Computed values

Within DFT-HSE06, tetragonal Ga3ZnAu4La2 (P-4m2, #115) is found to have a density of states within about 0.4 eV of the Fermi energy of 0.476 states/eV per atom. Within DFT-HSE06, Ga substituting for In (5-fold site) in Ba2Au4In3Sb (C222) (1 in 9) is found to have a density of states within about 0.4 eV of the Fermi energy of 0.441 states/eV per atom. Within DFT-PBEsol, tetragonal PbLa2Ge2 (P4/mbm, #127) is found to have a density of states within about 0.4 eV of the Fermi energy of 0.441 states/eV per atom. Al substituting for Ga in In2GaAs2Sb (P-3m1) (1 in 4) was studied in MS-B86bl, where its density of states within about 0.4 eV of the Fermi energy equals 0.459 states/eV per atom. Silver replacing nickel in rhombohedral Al2NiSr (R3m, #160) (with 25% silver) was studied in r²SCAN+SOC, where its density of states within about 0.4 eV of the Fermi energy equals 0.528 states/eV per atom. Within BLYP, trigonal Cu8Mg3Sr (P3m1, #156) is found to have a density of states within about 0.4 eV of the Fermi energy of 0.349 states/eV per atom. tetragonal MoNb2Ge2 (P4/mbm, #127) was studied in DFT-r2SCAN, where its density of states within about 0.4 eV of the Fermi energy equals 0.605 states/eV per atom, its Voigt–Reuss–Hill shear modulus equals 104.1 GPa, its Hill-averaged Young's modulus equals 265.6 GPa, its C11 equals 329.1 GPa, its C12 equals 148.7 GPa and its C13 equals 139.0 GPa. Nickel replacing copper in tetragonal SnCuCa (P4/nmm, #129) (substituted fraction x = 1/8) was studied in DFT-PBEsol, where its density of states within about 0.4 eV of the Fermi energy equals 0.517 states/eV per atom. Cadmium replacing aluminum in tetragonal Al4GaRhSc (P4/mmm, #123) (substituted fraction x = 1/16) was studied in DFT-HSE06, where its density of states within about 0.4 eV of the Fermi energy equals 0.227 states/eV per atom. Within r²SCAN+SOC, Li substituting for Ir in IrSn (P-3m1) (1 in 18) is found to have a density of states within about 0.4 eV of the Fermi energy of 0.435 states/eV per atom. Within r²SCAN+SOC, monoclinic Ge3Si8C (Cm, #8) is found to have a density of states within about 0.4 eV of the Fermi energy of 0.056 states/eV per atom. Within DFT (LDA), manganese replacing cobalt (site 1 of 2) in tetragonal NiCo4Si10 (I4/mmm, #139) (with 25% manganese) is found to have a density of states within about 0.4 eV of the Fermi energy of 0.420 states/eV per atom, a spin polarization near the Fermi level of -19.94 %, a total spin moment ms of the cell of 1.646 μ_B and a highest spin magnetic moment among all atomic sites of 1.499 μ_B. Boron replacing copper in orthorhombic Cu2La2O5 (Pbam, #55) (substituted fraction x = 1/8) was studied in r²SCAN+SOC, where its density of states within about 0.4 eV of the Fermi energy equals 0.170 states/eV per atom. tetragonal FeTiK2O6 (P4mm, #99) was studied in DFT-PBEsol, where its density of states within about 0.4 eV of the Fermi energy equals 0.291 states/eV per atom, its spin polarization near the Fermi level equals 19.39 % and its highest spin magnetic moment among all atomic sites equals 1.909 μ_B. A neutral In vacancy (site 2 of 4) in In3Se2S2 (R3m) (28-atom cell) was studied in vdW-DF2, where its density of states within about 0.4 eV of the Fermi energy equals 0.159 states/eV per atom. Within DFT-r2SCAN, a neutral nickel-site vacancy (11-fold site) in tetragonal Ni5FeP (P4/mmm, #123) (supercell of 28 atoms) is found to have a density of states within about 0.4 eV of the Fermi energy of 0.504 states/eV per atom, a spin polarization near the Fermi level of -27.73 %, a total spin moment ms of the cell of 20.29 μ_B and a highest spin magnetic moment among all atomic sites of 3.411 μ_B. Within DFT-HSE06, antimony replacing lead in triclinic HgSn3Pb2Te6 (P-1, #2) (substituted fraction x = 1/6) (remark: doubtful: the cells may differ in a second way, such as a distortion that only some of them made, so their differences needn't come from the stated change) is found to have a density of states within about 0.4 eV of the Fermi energy of 0.153 states/eV per atom. A neutral tin-site vacancy (site 2 of 6) in monoclinic Sn6Ge3Si (Cm, #8) (supercell of 30 atoms) was studied in r²SCAN+SOC, where its density of states within about 0.4 eV of the Fermi energy equals 0.241 states/eV per atom. A neutral tellurium-site vacancy in cubic Sr4SbTe3 (Pm-3m, #221) (supercell of 32 atoms) was studied in r²SCAN+SOC, where its density of states within about 0.4 eV of the Fermi energy equals 0.384 states/eV per atom. A neutral Sb vacancy (5-fold site) in La2PdNi4Sb3 (P-4m2) (30-atom cell) was studied in TASK, where its density of states within about 0.4 eV of the Fermi energy equals 0.648 states/eV per atom. orthorhombic AlCu5Pt6 (Cmmm, #65) was studied in DFT-r2SCAN, where its density of states within about 0.4 eV of the Fermi energy equals 0.567 states/eV per atom. Within r²SCAN+SOC, phosphorus replacing tellurium (next to 3 Pd) in trigonal PdHfTe4 (P-3m1, #164) (substituted fraction x = 1/16) is found to have a density of states within about 0.4 eV of the Fermi energy of 0.312 states/eV per atom. Within DFT-PBEsol, a neutral cobalt-site vacancy in a sheet of PtCoSe4 (supercell of 36 atoms) is found to have a density of states within about 0.4 eV of the Fermi energy of 0.485 states/eV per atom. Tin replacing zinc in tetragonal ZnCu6Pt (P4/mmm, #123) (substituted fraction x = 1/4) was studied in DFT-PBEsol, where its density of states within about 0.4 eV of the Fermi energy equals 0.299 states/eV per atom. triclinic Sn2GeTe4 (P-1, #2) was studied in HSE03, where its density of states within about 0.4 eV of the Fermi energy equals 0.345 states/eV per atom. Within DFT-HSE06, zinc replacing copper (site 2 of 2) in monoclinic Cu6Mg6Ca (C2/m, #12) (substituted fraction x = 1/12) is found to have a density of states within about 0.4 eV of the Fermi energy of 0.330 states/eV per atom. A neutral copper-on-gold antisite defect in cubic Cu4AuLa (F-43m, #216) (supercell of 24 atoms) was studied in LAK, where its density of states within about 0.4 eV of the Fermi energy equals 0.451 states/eV per atom. hexagonal AlCr2TiC2 (P63/mmc, #194) was studied in DFT-PBEsol, where its density of states within about 0.4 eV of the Fermi energy equals 0.673 states/eV per atom, its spin polarization near the Fermi level equals 14.77 % and its highest spin magnetic moment among all atomic sites equals 0.643 μ_B. Within DFT-r2SCAN, trigonal Co6TiSi6 (P-31m, #162) is found to have a density of states within about 0.4 eV of the Fermi energy of 0.499 states/eV per atom, a spin polarization near the Fermi level of -4.04 % and a highest spin magnetic moment among all atomic sites of 0.554 μ_B. Within DFT-r2SCAN, tetragonal Rh4ScLa2P3 (P-4m2, #115) is found to have a density of states within about 0.4 eV of the Fermi energy of 0.549 states/eV per atom. Cobalt replacing silicon in orthorhombic NiSi (Pmmn, #59) (with 25% cobalt) was studied in HISS, where its density of states within about 0.4 eV of the Fermi energy equals 0.339 states/eV per atom. A neutral carbon interstitial in cubic In2Ni6C (Fm-3m, #225) (supercell of 36 atoms) was studied in DFT (LDA), where its density of states within about 0.4 eV of the Fermi energy equals 0.578 states/eV per atom.